First-principles data

Li3HF2 (space group C2/c)
functional: DFT-LDA
formation enthalpy: -2.24 eV/atom